Q: What does HSE06 (relaxed in HSE06) give for N on O's site in amorphous Ga-Zn oxide (Ga:Zn = 1:2) (at an O site originally bonded to Ga at 1.83 Å, Ga at 1.85 Å, Zn at 1.99 Å, Fermi level at the conduction band minimum, against ½N2 and ½O2) (remark: a learned potential made the glass; not checked against measurements, and a related check on crystals missed; one site in one model)?
A: The energy required to form the defect in charge state +1 is 6.32 eV, the energy required to form the defect in charge state 0 is 4.73 eV and the energy required to form the defect in charge state -1 is 3.22 eV.

Q: What does r2SCAN meta-GGA give for ZrO2:Ge (6.25 cat%) in the monoclinic P21/c phase (Zr30Ge2O64 SQS supercell, one configuration, matched to the polar phase's (111) plane at +3% biaxial strain, own lowest-energy orientation) (remark: not checked against measurements)?
A: The min(apc, bpc, cpc) is 5.007 angstrom, the median of the three pseudocubic lattice parameters is 5.218 angstrom and the longest pseudocubic lattice parameter is 5.330 angstrom.

Task: estimate the r²SCAN+rVV10 with PBEsol's Born charges and ε∞ result for a (111)-oriented SrTiO3/SrHfO3 perovskite superlattice (layers 1 and 1 cation planes thick, unstressed P21/c cell, pseudo-cubic axes ordered a ≤ b ≤ c, one domain at 0 K, strain held fixed) (remark: this method missed its lab check; omits the quantum motion that keeps real SrTiO3 non-polar).
Answer: mean static relative permittivity 52.7, ε⊥(ω = 0) normal to the layers 48.0, static dielectric constant along a 52.7, zero-frequency dielectric constant for E ∥ b 52.7 and c-axis static dielectric constant 52.7

Task: estimate the optB88-vdW//r²SCAN+rVV10 result for the reaction [C4H7O]H* + RuO4 → [C4H7O]ORuO2(OH)* at a full inhibitor layer of butanal (bound by butanal → C4H8O*; 0.9 per nm²) on amorphous Si3N4 surface with 4.3 NH2 nm⁻² and 4.3 NH nm⁻² (supercell area of 1.16 nm²) (remark: not checked against measurements; its edge-sharing tetrahedra may be unusually reactive; one patch of a glass that a learned potential made; the slab has a lower form).
Answer: ETS relative to the separated reactants -0.24 eV, activation barrier relative to the adsorbed state 0.59 eV and reaction energy from the separated reactants to the adsorbed products -1.84 eV

Task: estimate the rev-vdW-DF2//r²SCAN+rVV10 result for the reaction H* + H* → H2(g) (recombinative desorption) at two neighbouring top atoms (Ga-H and Ga-H) on H-covered GaN(0001), strained by +3.0% in its plane (75% H coverage of the top-layer atoms, lateral cell area 1.11 nm²) (remark: r2SCAN+rVV10 missed its lab check on barriers).
Answer: energy barrier 2.28 eV and reverse activation barrier measured from the adsorbed final state 0.28 eV

Q: What does DFT (PBEsol) give for perovskite SrTiO3 ((110) film clamped to the lattice of SrIrO3, space group Cc, pseudocubic axes a ≤ b, single domain at 0 K and fixed strain) (remark: the same calculation in r2SCAN+rVV10 missed its lab check; a very soft mode makes the permittivity uncertain normal to the film; the cell is polar, so this may be a frozen ferroelectric's response; omits the quantum motion that keeps real SrTiO3 non-polar)?
A: The smallest principal component of the static permittivity tensor is 80.8, the intermediate principal component of the diagonalized static dielectric tensor is 251 and the static dielectric constant κ along the highest-permittivity principal axis is 357.

Task: estimate the HSE06 hybrid DFT result for H_i–Ga_Si in α-quartz silica (space group P3221) (charge +1, spin 1/2, about C1 symmetry, nucleus: O with 1 Si at 1.60 Å and 1 Ga at 1.74 Å, 3.01 Å from the atom with the most spin) (remark: HSE06, which gave the structure, may spread the hole too far).
Answer: isotropic ¹⁷O hyperfine constant A_iso -0.37 MHz, ¹⁷O axial hyperfine parameter b with A∥ = a + 2b -8.63 MHz, ¹⁷O CQ -5.66 MHz, EFG asymmetry (Vxx − Vyy)/Vzz 0.52, Voronoi atomic spin population ρ 0.048 electrons and s-projected spin magnetization within the atom's PAW sphere 0.001 electrons

Q: What does rev-vdW-DF2 give for Si-doped Mo(110) (one substitutional dopant, site 4.4 Å below the surface)?
A: The z(Si) − z(top atoms of clean surface) is -4.44 angstrom, the distance of Si from the ideal lattice position is 0.07 angstrom, the nearest-neighbor Si–Mo distance is 2.69 angstrom, the Si Bader charge is -0.41 e and the maximal displacement magnitude among host atoms is 0.07 angstrom.

Q: What does rev-vdW-DF2 give for CC(O)O adsorbed on Cu(111) (remark: this method missed its lab check)?
A: The formation energy E_f with respect to gaseous CH4, H2O and H2 is 5.30 eV.

Q: What does ωB97M-V/SMD//B3LYP-D4 with no outer waters and a literature proton hydration energy give for the aqueous equilibrium [PbCl(H2O)3]⁺ ⇌ [PbCl(OH)(H2O)2] + H⁺ (remark: this method missed its lab check; the method's mean absolute error on like measurements is 4.1 log units)?
A: The acid dissociation constant (pKa) at 25 °C is 6.9 and the ΔrG° at 25 °C is 39.4 kJ/mol.

Q: What does r²SCAN+rVV10 give for a free-standing (001) film of 2 cation layers cut from tetragonal (P42/nmc) ZrO2 (indexed on a 3.6 × 3.6 × 5.2 Å cell, with 2 H2O taken up on each face per 26 Å² cell) (remark: not checked against measurements; the film left that phase as it relaxed, and what it became depends on the search; sensitive to the arrangement of H; the k-mesh can miss a band edge)?
A: The ionisation energy (mean of both faces) is 5.79 eV, the Eea averaged over the two sides is 1.06 eV and the calculated Eg (counting any surface states) is 4.73 eV.

Task: estimate the r2SCAN meta-GGA result for an In atom (bonded to 5 O at 2.06 to 2.20 Å) in amorphous InGaZnO4 of low density (5.24 g/cm³) (defect-free, quenched sample 4) (remark: such values missed their lab check, which had only other elements; a learned potential made the glass; the sign means little, as η is near 1).
Answer: C_Q(¹¹⁵In) 148 MHz and electric-field-gradient (EFG) asymmetry η 0.91

Task: estimate the r²SCAN+rVV10 result for dicobalt hexacarbonyl tert-butylacetylene adsorbed on TiN(111), with a full layer of NH in the places of the next N (intact molecule, surface coverage 0.68 nm^-2) (remark: an idealized termination).
Answer: deformation energy of the substrate 0.04 eV, E_def(adsorbate) 0.12 eV, interaction energy of the deformed adsorbate and surface -1.36 eV and nonlocal dispersion component of E_ads -0.78 eV

Q: What does rev-vdW-DF2//r²SCAN+rVV10 give for the etch step (*Ge)(*Si)(*SiH)SiH + HCl(g) → (*Ge)(*SiH)SiHCl + *SiH (HCl breaking the Si-Si back bond; Ge in place of one of the site's Si neighbours) on (2×1)-reconstructed Si(100) carrying one H on every dimer atom (cell area 1.18 nm²) (remark: r2SCAN+rVV10 missed its lab check on barriers; a higher saddle may lie on the way; other bonds change too)?
A: The Ea from the adsorbed state is 1.40 eV, the transition state energy with respect to the separated reactants is 1.23 eV, the activation energy of the reverse reaction is 1.47 eV and the overall activation energy, taken as the largest climb from any state to a later one is 1.40 eV.

Q: What does scalar-relativistic r²SCAN give for an isolated pair of neutral Ga and Zr atoms (lowest electronic state found)?
A: The relative energy E_rel of the second-lowest vs. the lowest electronic configuration found at 1.4 Å is 0.40 eV, the relative energy E_rel of the second-lowest vs. the lowest electronic configuration found at 1.5 Å is 0.08 eV, the relative energy E_rel of the second-lowest vs. the lowest electronic configuration found at 1.6 Å is 0.17 eV, the relative energy E_rel of the second-lowest vs. the lowest electronic configuration found at 1.8 Å is 0.42 eV, the relative energy E_rel of the second-lowest vs. the lowest electronic configuration found at 2 Å is 0.09 eV and the relative energy E_rel of the second-lowest vs. the lowest electronic configuration found at 2.2 Å is 0.43 eV.

Task: estimate the r2SCAN meta-GGA result for a Ga dangling bond (backed by two As and one O) with added F near the interface of Al2O3 on cation-terminated In0.5Ga0.5As(001) (0.4 Å into the In0.5Ga0.5As from interface 1, the upper cation-terminated (001) face of In0.5Ga0.5As against Al2O3) (remark: one site in one model; the site was built around H, so may be tight; a lower structure may be missing; not checked against measurements).
Answer: binding energy (positive if bound) relative to interstitial F 6.6 Å into the In0.5Ga0.5As (Fermi level at the VBM of In0.5Ga0.5As) 1.81 eV, binding energy (positive if bound) relative to interstitial F 6.6 Å into the In0.5Ga0.5As (Fermi level at mid-gap of In0.5Ga0.5As) 1.81 eV and binding energy (positive if bound) relative to interstitial F 6.6 Å into the In0.5Ga0.5As (Fermi level at the CBM of In0.5Ga0.5As) 1.81 eV

Q: What does LAK on r²SCAN geometries give for a Zn atom (bonded to 4 O at 1.89 to 2.32 Å) in a-InGaZnO (In:Ga:Zn = 1:3:6) (quenched structure 2, no defects) (remark: such values missed their lab check; a learned potential made the glass)?
A: The ⁶⁷Zn C_Q is 35.4 MHz.

Q: What does r²SCAN+rVV10 give for Sc-doped layered hexagonal GaN (12.5% of cation sites, layers held flat) (zero stress, one Ga42Sc6N48 special quasirandom structure (SQS))?
A: The Bader charge of Ga (average) is 1.70 e, the Bader charge of Sc (average) is 1.90 e and the Bader charge of N (average) is -1.72 e.

Task: estimate the RPBE result for a Ga_Si center in C54 titanium disilicide (space group Fddd) (remark: not checked against measurements).
Answer: minimum principal component of the elastic dipole tensor (positive = expansive) 2.6 eV, P2, elastic dipole tensor eigenvalue with P1 ≤ P2 ≤ P3 (positive for expansion) 3.5 eV and largest principal value of the elastic dipole tensor (positive for lattice expansion) 4.5 eV

Q: What does r²SCAN+SOC give for YMoC2 (space group Pnma) (structure optimized with r2SCAN, axes chosen so that c > a > b)?
A: The ballistic conductance per unit area across the (111) plane is 0.387 ×10¹⁵ S/m².

Task: estimate the DFT (PBEsol) result for the band of the bend of OH bonded to three In (the lower in wavenumber of 2 such; 3 modes per cell) at the reacting site before the step O-H* + HfCl4 → O-HfCl3* + HCl on hydroxyl-terminated bixbyite In2O3(111) with 3.4 bridging OH groups per square nanometer (simulation cell of 1.8 nm²) (remark: not checked against measurements).
Answer: IR band intensity per simulation cell (electric field along the surface normal) 4.9 km/mol

Q: What does transition-state theory with Eckart tunneling on PBE0-D3(BJ)//ωB97X-D3(BJ) give for the reaction of SiCl4 with H2O to form SiCl3OH and HCl in the gas phase (remark: the same calculation in ωB97M-V missed its lab check on rates)?
A: The log10 k at 100 °C (high-pressure limit, k in cm³ molecule⁻¹ s⁻¹) is -24.6, the log10 k at 200 °C (high-pressure limit, k in cm³ molecule⁻¹ s⁻¹) is -22.1, the log10 k at 300 °C (high-pressure limit, k in cm³ molecule⁻¹ s⁻¹) is -20.4 and the log10 k at 400 °C (high-pressure limit, k in cm³ molecule⁻¹ s⁻¹) is -19.2.

Q: What does ωB97X-D3(BJ) give for gaseous SiOBr2⁻ (doublet, anion of: dibromooxosilicon)?
A: The R_Si–O is 1.540 angstrom, the distance from central Si to ligand Br is 2.337 angstrom, the angle Br-Si-Br is 101 degrees and the Br-Si-O bond angle is 115 degrees.

Q: What does PBE0-D3(BJ)//ωB97X-D3(BJ) give for electron-impact ion-pair formation of Ir⁺ and I⁻ from gas-phase IrI (remark: not checked against measurements; a ground state's spin is unsure)?
A: The thermodynamic energy threshold E_thr at 0 K is 8.49 eV.

Q: What does r²SCAN+rVV10//rev-vdW-DF2 give for splitting of chemisorbed Co(CO) into a cobalt adatom and adsorbed CO on CoSi(100) with a mixed cobalt/silicon termination (remark: this method puts whole depositions too far uphill; the energy of spin polarization is rev-vdW-DF2's; the slab's lower magnetic state isn't used)?
A: The ΔE_rxn (species adsorbed separately) is 0.12 eV.

Q: What does harmonic transition-state theory on optB88-vdW//rev-vdW-DF2 give for the reaction AlH2(Me-amd)* → AlH2* + Me-amd* on Al/Ir-terminated IrAl(110) (Me-amd: N,N'-dimethylacetamidinate) (remark: the same calculation in rev-vdW-DF2 missed its lab check on barriers; the barrier may be far too high, as the path may not begin at the reactant's lowest pose; DFT didn't follow the whole path)?
A: The log10 of the reaction probability per incident gas molecule at 300 °C is 0.0.

Task: estimate the ωB97M-V//ωB97X-D3(BJ) result for gaseous TaMeCl3⁻ (anion of: trichloro(methyl)tantalum) (remark: a ground state's spin is unsure).
Answer: GS spin multiplicity 3

Task: estimate the rev-vdW-DF2 result for the elementary step CH3NC(CH3)NCH2* + O* → CH3NC(CH3)NCH* + OH* on Ru(10-15) (remark: this method missed its lab check).
Answer: activation energy relative to the separately adsorbed reactants 1.71 eV

Task: estimate the PBEsol + non-self-consistent spin-orbit coupling on rescaled r²SCAN geometries result for an unsupported 0.72-nm-thick nanosheet with (0001) faces, made of TaN (tantalum nitride) (space group P-6m2) (5 atomic layers thick, Ta-terminated top and bottom, top side covered with 6.7 ordered Cl adatoms per nm², current in the [11-20] direction at 300 K) (remark: not checked against measurements; a slightly lower magnetic state may exist; the adsorbed atoms are so close that they probably repel and overlap).
Answer: ballistic conductance per unit width for a Fermi level shift of -0.2 eV 6.10 G₀/nm, ballistic conductance per unit width for a Fermi level shift of -0.1 eV 5.38 G₀/nm, ballistic conductance per unit width for a Fermi level shift of +0.1 eV 3.26 G₀/nm and ballistic conductance per unit width for a Fermi level shift of +0.2 eV 2.63 G₀/nm

Task: estimate the PBE0-D3(BJ) result for the gas-phase reaction BH2(OEt) → BH2(OH) + C2H4 (remark: not checked against measurements).
Answer: ΔH‡_298K for a single step 258.9 kJ/mol and activation entropy ΔS‡ at T = 298 K and p = 1 bar for a single step 7 J/(mol K)

Q: What does r²SCAN+rVV10 give for the reaction CH3* → CH2* + H* (decomposition of an adsorbed fragment; the group's H moves to a surface Si atom that is two bonds from its site) at two neighbouring atoms of a step's edge (Si-CH3 and bare Si) on otherwise H-covered 4H-SiC(000-1) with bilayer steps (2.62 nm² cell)?
A: The transition-state Bader charge of the reacting Si atom is 2.55 e, the transition-state Bader charge of the reacting C atom is -0.82 e and the transition-state Bader charge of the reacting H atom is -0.36 e.

Task: estimate the r²SCAN ΔSCF on r²SCAN+rVV10 geometries result for a surface Al atom (bonded to O and 3 N; 1.8 Å below the surface's top heavy atom; one of 12 alike) of AlN(0001) slab with a mixed top termination of 75% Al–OH and 25% Al–H2O (remark: its lab check passed, but had no case like this; the slab has an unscreened polarization field; the surface is metastable, as it has a lower form; the slab's own field lowers the top's lines by roughly 0.55 eV against the substrate's).
Answer: Al 2p3/2 binding energy shift relative to the substrate peak -0.21 eV and initial-state component of the Al 2p3/2 binding energy shift with respect to the substrate line -0.48 eV